Computed values

Calculations on gaseous SiHCl(CH3)2 with ωB97X-D3(BJ) yield a magnitude of the dipole moment of 2.20 D.

Calculations on an O atom (bonded to 4 In; 3.32 Å from the defect) at an O vacancy holding two H (charge 0; as two H on metals; the missing O was bonded to 3 In and 1 Zn; nearest metals In at 2.1 Å, In at 2.3 Å, Zn at 2.3 Å, In at 2.4 Å and Zn at 2.9 Å) in non-crystalline InGaZnO4 with r2SCAN (remark: not checked against measurements; a learned potential made the glass; includes a lasting rearrangement of the glass; with the core hole its sign may differ) yield an O 1s XPS binding energy shift (initial-state approximation) referenced to the mean of all O sites in the defect-free film of 0.27 eV and an initial-state O 1s core-level shift (CLS) from the same atom's binding energy in the pristine structure of 0.26 eV.

Calculations on the substitutional-interstitial Ti-H pair (Ti on the Al site) in Al in Fm-3m (108-site supercell, 1.79 Å apart, sharing 4 host neighbours, H beside 5 Al) with r2SCAN yield a relaxation volume change ΔV_rel on pairing of -1.8 Å³, a maximum host-atom displacement of 0.09 Å, a partial charge on titanium from Bader analysis of 0.96 e, a d_min(Ti-Al) of 2.81 Å, a Ti off-site displacement of 0.00 Å and a partial charge on hydrogen from Bader analysis of -1.23 e.

With rev-vdW-DF2, we obtain for the reaction IrF2* + H* → IrF* + HF* on Ir(211) precovered with 3.7 N per nm² (1.09 nm² cell) (remark: this method puts whole depositions too far uphill; an adsorbed state may be short-lived) a reaction energy for separately adsorbed reactants and products of -0.34 eV.

With ωB97M-V//ωB97X-D3(BJ), we obtain for the gas-phase dissociation Al(SiMe3)Cl2⁻ → AlCl2 + SiMe3⁻ (remark: not checked against measurements) an energy of dissociation at 0 K of 3.14 eV.

Calculations on a neutral B atom on Ge's site in H-terminated Ge(001)-(2×1) (1.28 nm² cell) with RPBE//r²SCAN+rVV10 (remark: r2SCAN+rVV10 missed its lab check) yield an energy of the atom in the sixth layer relative to the ninth layer of 0.00 eV and a segregation energy from the ninth atomic layer to the top atomic layer, with that site's H gone to the gas as ½ H2 (negative if favourable) of 0.80 eV.

With r²SCAN + T-matrix and Boltzmann transport, we obtain for a silicon-on-arsenic substitution in GaAs (charge -1, no free-carrier scattering, 1e20 defects/cm³) (remark: this method missed its lab check on dopants that give free carriers; the defect's scattering is probably a little low) a 200 K lattice thermal conductivity of 55.0 W/m-K, a 400 K lattice thermal conductivity of 26.9 W/m-K and a 600 K lattice thermal conductivity of 17.4 W/m-K.

Calculations on gaseous MoF5 with PBE0-D3(BJ) yield a shortest Mo-F distance, centre to ligand of 1.789 Å, a d_max(Mo-F), center to ligand of 1.863 Å, an intrinsic atomic orbital charge on the central Mo of 2.16 e and a Q_Bader of the central Mo of 2.90 e.